{"formula": "Ta2PdS6", "sg": "C2/m", "case": "W on Ta's site", "xc": "HSE06", "remark": "further charges may be stable", "(0/+1) defect level above the top of the valence band [eV]": 0.18, "donor ionization energy (0/+1) [eV]": 0.13}
{"formula": "K4Pu3TiS8", "sg": "R-3m", "xc": "r2SCAN+rVV10", "cohesive energy [eV/atom]": 4.63, "density ρ [g/cm³]": 4.89}
{"formula": "La2FeSi2", "sg": "C2/m", "xc": "r2SCAN", "Néel temperature TN [K]": 237, "MFA critical temperature Tc [K]": 403, "paramagnetic Curie–Weiss temperature [K]": -656, "smallest spin wave velocity [km/s]": 38}
{"formula": "Rb2CrMoN4", "sg": "R3", "xc": "r2SCAN", "smallest spin wave velocity [km/s]": 17}
{"formula": "Ba2CoSbO6", "sg": "I4/mmm", "xc": "r2SCAN+U", "CV,m at 600 K [J/(mol K)]": 236}
{"formula": "Pd5Pt4Au", "sg": "P4/mmm", "xc": "r2SCAN", "electric field gradient Vzz at Au [×10²¹ V/m²]": 1.78, "electric field gradient asymmetry η at the gold nucleus": 0.00, "magnitude of the Au quadrupole coupling constant [MHz]": 23.5, "highest NQR transition frequency for Au [MHz]": 11.8}
{"formula": "C", "sg": "Fd-3m", "case": "As_C–As_C", "xc": "HSE06", "remark": "shallow levels aren't counted", "most positive stable charge state [e]": 2}
{"formula": "MnCu4Au", "sg": "Cmmm", "case": "Au-197 Mossbauer data", "xc": "r2SCAN", "electric quadrupole splitting at the gold nucleus [mm/s]": 0.30, "electric field gradient Vzz at Au [×10²¹ V/m²]": 2.65, "electric field gradient asymmetry η at the gold nucleus": 0.58}
{"formula": "TiF2", "sg": "Pc", "xc": "r2SCAN+U+rVV10", "formation enthalpy [eV/atom]": -3.04}
{"formula": "Ba2AcRhO6", "sg": "C2/m", "xc": "r2SCAN", "spin-wave stiffness [meV Å²]": 274, "micromagnetic exchange constant [pJ/m]": 1.4}
{"formula": "SrSnIrO6", "sg": "P-31c", "xc": "r2SCAN + spin-orbit coupling", "Ir orbital moment for magnetization along [104] [Bohr magnetons]": -0.030, "O orbital moment for magnetization along [104] [Bohr magnetons]": 0.013, "orbital moment per Ir atom for M ∥ [1 0 −0.07] [Bohr magnetons]": -0.008, "orbital moment per O atom for M ∥ [1 0 −0.07] [Bohr magnetons]": 0.011}
{"formula": "PuRh2", "sg": "Fd-3m", "xc": "r2SCAN", "unscreened Drude plasma energy [eV]": 3.74, "minimum unscreened ħω_p over polarizations [eV]": 3.63, "first (lowest) plasmon energy [eV]": 10.14, "localized surface plasmon resonance quality factor −ε1/ε2 at 633 nm": 0.32, "opaque-surface solar absorptance α_sol [%]": 34, "VLT (10 nm film) [%]": 18}
{"formula": "Ir2CuB", "sg": "Cmcm", "xc": "r2SCAN", "electric field gradient Vzz at B [×10²¹ V/m²]": -0.25, "electric field gradient asymmetry η at the boron nucleus": 0.06, "magnitude of the B quadrupole coupling constant [MHz]": 0.243, "highest NQR transition frequency for B [MHz]": 0.122}
{"formula": "ZnSnxSi1−xP2 (x = 0.25)", "sg": "I-42d", "case": "random substitutional alloy", "xc": "HSE06", "calculated band-gap bowing [eV]": 0.09}
{"formula": "Mn2Pt9Ga", "sg": "P4/mmm", "xc": "r2SCAN + spin-orbit coupling", "magnetic anisotropy constant K [MJ/m³]": 0.98, "anisotropy energy E_ani [meV per magnetic atom]": 0.55, "magnetocrystalline anisotropy field μ₀H_A [T]": 4.1, "hardness parameter κ": 1.85, "BH_max limit [kJ/m³]": 71}
{"formula": "Sc2IrGe2", "sg": "C2/m", "case": "193Ir Mössbauer spectrum", "xc": "r2SCAN", "electric quadrupole splitting at the iridium nucleus [mm/s]": 3.41, "electric field gradient Vzz at Ir [×10²¹ V/m²]": 21.8, "electric field gradient asymmetry η at the iridium nucleus": 0.31}
{"formula": "Ag2HfF6", "sg": "P-62m", "case": "Sc_Hf defect, under the most favorable growth conditions for the defect", "xc": "r2SCAN with HSE06 band edges", "remark": "further charges may be stable", "defect formation energy at the valence band maximum (q = 0) [eV]": 0.05, "defect formation energy at the valence band maximum (q = -1) [eV]": 1.94}
{"formula": "C20H14N2", "sg": "P-1", "xc": "r2SCAN+rVV10", "average Bader charge of H [e]": 0.08}
{"formula": "ZrSiO4", "sg": "I41/amd", "case": "La_Zr–La_Zr", "xc": "HSE06", "remark": "the host may rearrange around La_Zr–La_Zr(+1)", "net magnetic moment of the defect with charge +1 [Bohr magnetons]": 1}
{"formula": "chalcopyrite CuBSe2", "sg": "I-42d", "case": "B on Se's site", "xc": "HSE06", "remark": "further charges may be stable", "acceptor ionization energy (-1/0) [eV]": 0.45, "(-1/0) defect level below the bottom of the conduction band [eV]": 1.95, "(-3/-1) defect level above the top of the valence band [eV]": 1.70, "(-3/-1) defect level below the bottom of the conduction band [eV]": 0.70}
{"formula": "SrCoGe", "sg": "P4/nmm", "xc": "r2SCAN + spin-orbit coupling", "magnetic anisotropy constant K [MJ/m³]": 0.18, "anisotropy energy E_ani [meV per magnetic atom]": 0.083}
{"formula": "Ag5Zn", "sg": "P-62m", "xc": "r2SCAN", "bandwidth of hyperbolic dispersion [eV]": 0.00}
{"formula": "RhAu2Sn4", "sg": "C2/m", "xc": "r2SCAN", "electric field gradient Vzz at Au [×10²¹ V/m²]": -19.5, "electric field gradient asymmetry η at the gold nucleus": 0.15, "magnitude of the Au quadrupole coupling constant [MHz]": 258, "highest NQR transition frequency for Au [MHz]": 130}
{"formula": "beta-TeO3", "case": "Ni_Te defect", "xc": "HSE06", "(+3/+4) defect level above the top of the valence band [eV]": 0.29, "(+3/+4) defect level below the bottom of the conduction band [eV]": 2.64}